DFT results

formula; space group; case; method; remark; calculated smallest direct gap [eV]; lab value
ordered SiNCl0.75Br0.25; -; free-standing 2D crystal; DFT-PBEsol; -; 2.675; -
ordered WSe1.75Te0.25; Pm; +1.6% equibiaxial strain in (001); HSE06@PBE; -; 1.470; -
ordered Ta0.5Nb0.5SeSI2; -; free-standing 2D crystal, uniaxial strain ε_yy = +1.5%, y in-plane and ⊥ shortest lattice vector; DFT-PBE; -; 1.486; -
In4Ga3N7; R3m; -; PBE+D3; doubtful: the gap is so narrow that the bands may be crossed or inverted; 0.025; -
rutile nickel fluoride; P4_2/mnm; -1.6% equibiaxial strain in (001); DFT-PBEsol; -; 1.200; unstrained NiF2 (P42/mnm): band gap 9.0 eV
HfTi3O8; C2/m; -; GW (G0W0@PBE); -; 3.346; -
potassium trisulfide (K2S3); Cmc2_1; +3% equibiaxial strain in (001); HSE06@PBE; -; 2.400; -
RbLaS2; R-3m; +1.6% uniaxial strain along [0001], other dimensions held; DFT-PBE; -; 2.820; -
Cd2ZnS2Se; P3m1; -; MS2; -; 0.961; -
ordered Ga0.5Al0.5N; P3m1; -3% equibiaxial strain in (0001); HSE06@PBE; -; 3.801; -
Al4O5; Cmcm; at 10 GPa; DFT-PBE; -; 0.958; -
MoSeTe; P-6m2; -; DFT-HSE06; -; 1.004; -
silver tellurite (Ag2TeO3); C2/m; -; HSE06@PBE; -; 2.394; -
ordered Sr0.5Ca0.5Mo0.5W0.5O4; I-4; +1% equibiaxial strain in (001); HSE06@PBE; -; 5.542; -
cubic tungsten trioxide; -; -0.8% uniaxial deformation along [001]; WC; -; 1.546; unstrained WO3 (P21/c): smallest direct gap 3.5 eV (direct optical gap, photoelectrochemical)
Hg3Mg3SeTe5; P3m1; -; DFT-PBEsol; -; 0.252; -